We ran r²SCAN+rVV10 on Ba2Ca2Sb2O (I4/mmm, no. 139) and found that its bulk over shear modulus is 1.54, its longitudinal sound speed is 4.17 km/s, its transverse sound speed is 2.46 km/s, its mean sound speed is 2.73 km/s, its Debye temperature is 262 K and its minimum lattice thermal conductivity is 0.52 W/(m K).

When MnCo2NiGa4 (R-3m, no. 166) is calculated with DFT-r2SCAN (remark: metallic, and in good metals electrons carry most of the heat), the bulk over shear modulus is 3.09, the longitudinal sound speed is 5.14 km/s, the transverse sound speed is 2.44 km/s, the mean sound speed is 2.75 km/s, the Debye temperature is 353 K and the minimum lattice thermal conductivity is 1.0 W/(m K).

We ran DFT-r2SCAN on Ni3Cu2 (R-3m, no. 166) (remark: metallic, and in good metals electrons carry most of the heat) and found that its bulk over shear modulus is 2.31, its longitudinal sound speed is 5.75 km/s, its transverse sound speed is 3.01 km/s, its mean sound speed is 3.37 km/s, its Debye temperature is 453 K and its minimum lattice thermal conductivity is 1.3 W/(m K).

We ran DFT-r2SCAN on Sc6Pd5Ag (Immm, no. 71) (remark: metallic, and in good metals electrons carry most of the heat) and found that its bulk over shear modulus is 3.11, its longitudinal sound speed is 4.88 km/s, its transverse sound speed is 2.32 km/s, its mean sound speed is 2.61 km/s, its Debye temperature is 295 K and its minimum lattice thermal conductivity is 0.77 W/(m K).

We ran DFT-r2SCAN on YPt6Sb (P4/mmm) (remark: metallic, and in good metals electrons carry most of the heat) and found that its bulk over shear modulus is 3.79, its longitudinal sound speed is 3.97 km/s, its transverse sound speed is 1.76 km/s, its mean sound speed is 1.98 km/s, its Debye temperature is 230 K and its minimum lattice thermal conductivity is 0.63 W/(m K).

When cubic spinel ZnGa2O4 is calculated with DFT-r2SCAN, the bulk over shear modulus is 2.26, the longitudinal sound speed is 7.12 km/s, the transverse sound speed is 3.76 km/s, the mean sound speed is 4.20 km/s, the Debye temperature is 574 K and the minimum lattice thermal conductivity is 1.7 W/(m K).

We ran DFT-r2SCAN on LaMnAl11 (C2/m, no. 12) (remark: metallic, and in good metals electrons carry most of the heat) and found that its bulk over shear modulus is 1.77, its longitudinal sound speed is 6.30 km/s, its transverse sound speed is 3.58 km/s, its mean sound speed is 3.98 km/s, its Debye temperature is 459 K and its minimum lattice thermal conductivity is 1.1 W/(m K).

When LaScCu2Ga2 (P-3m1, no. 164) is calculated with DFT-r2SCAN (remark: metallic, and in good metals electrons carry most of the heat), the bulk over shear modulus is 1.68, the longitudinal sound speed is 4.95 km/s, the transverse sound speed is 2.85 km/s, the mean sound speed is 3.16 km/s, the Debye temperature is 351 K and the minimum lattice thermal conductivity is 0.82 W/(m K).